When tetragonal CsAgH2 (space group P4/mmm) is calculated with r2SCAN+rVV10, the magnetic moment per atom is 0.00 μB per atom.
When monoclinic BeThB2O6 (space group P21) is calculated with DFT (r2SCAN), the magnetic moment per atom is 0.00 μB per atom.
When rutile CrO2 is calculated with r2SCAN+rVV10, the magnetic moment per atom is 0.67 μB per atom. Measurements on it find a saturation moment per atom of 0.67 μB (rutile, magnetization).
When CeThSb2N2 (space group P4mm) is calculated with DFT (r2SCAN), the magnetic moment per atom is 0.00 μB per atom.
When orthorhombic TiWO2F6 (space group Amm2) is calculated with r2SCAN+rVV10, the magnetic moment per atom is 0.00 μB per atom.
When LiYCu4Te4 (space group P2/m) is calculated with r2SCAN+rVV10, the magnetic moment per atom is 0.00 μB per atom.
When orthorhombic Zn2Si2As3P (space group Fmm2) is calculated with r2SCAN+D4, the magnetic moment per atom is 0.00 μB per atom.
We ran r2SCAN+rVV10 on monoclinic H3OF (space group Cc) and found that its magnetic moment per atom is 0.00 μB per atom.
We ran DFT (r2SCAN) on cubic LiMgPdGe (space group F-43m) and found that its magnetic moment per atom is 0.00 μB per atom.
When LaBiOSe2 (space group P4/nmm) is calculated with rev-vdW-DF2, the magnetic moment per atom is 0.00 μB per atom.
When rhombohedral TlIrCl6 (space group R-3m) is calculated with rev-vdW-DF2, the magnetic moment per atom is 0.00 μB per atom.
When monoclinic CoPS (space group P2/m) is calculated with DFT (r2SCAN) (remark: the magnetic order is undecided), the magnetic moment per atom is 0.03 μB per atom.
When layered perovskite Sm2Ti2O7 is calculated with DFT (r2SCAN) (remark: 4f moments left out), the magnetic moment per atom is 0.00 μB per atom.
When orthorhombic SrAuAl (space group Imm2) is calculated with DFT (r2SCAN), the magnetic moment per atom is 0.00 μB per atom.
When Cu2Th3P2O4 (space group R-3m) is calculated with DFT (r2SCAN), the magnetic moment per atom is 0.00 μB per atom.
When rhombohedral K3SnS3 (space group R-3) is calculated with r2SCAN+rVV10, the magnetic moment per atom is 0.00 μB per atom.
We ran r2SCAN+D4 on sudovikovite (PtSe2) and found that its magnetic moment per atom is 0.00 μB per atom.
When orthorhombic LuAcS3 (space group Pnma) is calculated with DFT (PBEsol), the magnetic moment per atom is 0.00 μB per atom.
When trigonal ZrV2O6F2 (space group P-3m1) is calculated with r2SCAN+rVV10, the magnetic moment per atom is 0.00 μB per atom.
When monoclinic LaPS4 (space group P21/c) is calculated with r2SCAN+rVV10, the magnetic moment per atom is 0.00 μB per atom.
When orthorhombic LuWRe (space group Imma) is calculated with DFT (r2SCAN), the magnetic moment per atom is 0.00 μB per atom.
We ran r2SCAN+rVV10 on monoclinic LiAuI4 (space group P21/c) and found that its magnetic moment per atom is 0.00 μB per atom.
When tetragonal CuAlGeTe4 (space group I-4) is calculated with r2SCAN+rVV10, the magnetic moment per atom is 0.00 μB per atom.
When trigonal Ga4Al2O9 (space group P-3c1) is calculated with DFT (r2SCAN), the magnetic moment per atom is 0.00 μB per atom.